DFT results

At the HSE level, O interstitial near the o-Hf0.5Zr0.5O2(100)/a-Al2O3 interface (0.6 Å into the orthorhombic Hf0.5Zr0.5O2 from interface 1, bonded to 1 Hf + 1 O + 1 Zr at charge 0, bonded to 2 Al + 1 Hf + 1 Zr at charge -2) (remark: one site in one model; the defect moves or rebonds away from this site; its depth differs with its charge; this method missed its lab check) shows a (0/-2) charge transition level above the VBM of orthorhombic Hf0.5Zr0.5O2 of 2.53 eV, a (0/-2) charge transition level relative to the o-Hf0.5Zr0.5O2 CBM, measured downward of 3.04 eV, a defect level (0/-2) above EV of a-Al2O3 of 2.21 eV and a CTL (0/-2) depth below the a-Al2O3 CBM of 3.23 eV.